Cu₂Ga(303̄2) surface (P6̄2m) | DFT-r2SCAN | E_vac − EF 4.52 eV
LiS₂Sb(022̄1) surface (R3̄) | r2SCAN+D4 | surface energy 0.36 J/m2
FeGeW (F4̄3m) | DFT-r2SCAN | density 11.88 g/cm³ | energy of cohesion 5.46 eV atom⁻¹
Hf₂O₂₄SbTi₉ (P1) | DFT-HSE06 | total magnetic moment per atom 0.00 μ_B/atom
AgZn2GaSe4 (I-42m) | r2SCAN+rVV10 | total magnetic moment per atom 0.00 μ_B/atom
Li13Zn11N12 (P1), (011) surface | DFT-r2SCAN | surface energy 0.85 J/m2
O₁₂Pt₂Ru₃Zn (Cmm2) | DFT-r2SCAN | average volume per atom 10.6 Å3/atom
BeCoAlO4 (Pnma) | DFT-HSE06 | computed Eg^dir 4.98 eV
O₂₄Sr₉Ta₅Te (P1) | DFT-HSE06 | computed Eg^dir 3.99 eV | density 5.99 g/cm³
Ba₇Ir₂O₁₄ (P1) | DFT-r2SCAN | largest atomic magnetic moment 0.72 μB | saturation magnetic polarisation Js 0.00 T | ferromagnetic stabilization energy relative to the lowest competing magnetic order -4.8 meV per magnetic atom
Se₄Sn₂Zr (Pbam) | r2SCAN+rVV10 | average volume per atom 28.6 Å3/atom
F₆Li₂V (R3̄) | DFT-HSE06 | computed Eg^dir 3.31 eV
CuMg₂N₅P₂ (Cmc2₁) | DFT-r2SCAN | density 3.74 g/cm³ | energy of cohesion 4.59 eV atom⁻¹
Co₂MnSn₃ (Cmmm) | DFT-r2SCAN | bulk elastic modulus 98 GPa
As₄NbZr₃ (Pm3̄m) | DFT-r2SCAN | density 6.92 g/cm³ | energy above the convex hull of competing phases 166 meV atom⁻¹ | energy of cohesion 5.40 eV atom⁻¹ | density of states at the Fermi level 0.42 per eV per atom
Mo₃Na₂Te₄ (P1̄) | DFT-HSE06 | computed Eg^dir 1.36 eV | computed energy gap including spin-orbit interaction 1.25 eV
Cr₄Fe₂O₁₅ (C2) | r2SCAN+U+rVV10 | largest atomic magnetic moment 3.89 μB | saturation magnetic polarisation Js 0.00 T | ferromagnetic stabilization energy relative to the lowest competing magnetic order -3 meV per magnetic atom
SbSc₂SrW₄ (Cmcm) | DFT-r2SCAN | total magnetic moment per atom 0.00 μ_B/atom
AlAs | DFT-HSE06 | valence-band Nv*K* at the HSE06 level 2.1 | hole mass mh along the lowest-mass direction with the HSE06 hybrid functional 0.56 mₑ | HSE06 hole effective mass along the heaviest direction 0.56 mₑ | HSE06 minimum direct VB1–VB2 splitting near the VBM 0.00 eV | assured hole Fermi surface complexity factor (HSE06) 2.1 | assured DOS mass md* for holes from HSE06 0.92 mₑ
Sr4As2O (I4/mmm) | HSE06 with spin-orbit coupling | difference between the direct and fundamental band gaps (HSE06+SOC) 0.06 eV | HSE06 band gap reduction due to spin-orbit coupling 0.08 eV
O₃TaZn (P1̄) | DFT-r2SCAN | density 7.14 g/cm³ | energy above the convex hull of competing phases 122 meV atom⁻¹ | energy of cohesion 5.98 eV atom⁻¹
Cs8TaNbAs2S6 (P1) | r2SCAN with spin-orbit coupling | r²SCAN-calculated overall uniaxial share of spin polarisation at the conduction band edge 82 % | valence-band-edge valley splitting calculated with r²SCAN 71 meV
N₂₄P₇ReZn₁₆ (P1) | r2SCANh (remark: the magnetic order is undecided) | largest atomic magnetic moment 0.64 μB | saturation magnetic polarisation Js 0.05 T
Rb2CdO2 (P-62m) | DFT-HSE06 | computed E_gap 0.40 eV
SrLa2Y9Zn2S10 (P4/nmm) | DFT-r2SCAN | total magnetic moment per atom 0.00 μ_B/atom
Ag₂BaTe₄Ti (I4̄2m) | r2SCAN+rVV10 | average volume per atom 32.5 Å3/atom
NOTi₄ (I4₁md) | DFT-r2SCAN | heat of formation -1.70 eV atom⁻¹
As₈Bi₂₃MoTe₂₄ (Cm) | r2SCAN+rVV10 | largest atomic magnetic moment 2.11 μB | saturation magnetic polarisation Js 0.02 T | ferromagnetic stabilization energy relative to the lowest competing magnetic order 1 meV per magnetic atom
Ba₄O₈TeV₂(010) surface (Cc) | DFT-r2SCAN | surface energy 0.60 J/m2
Ca₃LiMg₃S₇SeY (Cm) | DD-r2SCANH with spin-orbit coupling | computed E_gap 3.93 eV
HgNa₈Te₄ (P4/mmm) | DD-RSH-CAM with spin-orbit coupling | computed E_gap 2.01 eV
Sr2LaV2O7 (P21/m) | DFT-r2SCAN | largest atomic magnetic moment 1.16 μB | saturation magnetic polarisation Js 0.00 T | absolute DOS spin polarization at EF 0.00 % | ferromagnetic stabilization energy relative to the lowest competing magnetic order -19 meV per magnetic atom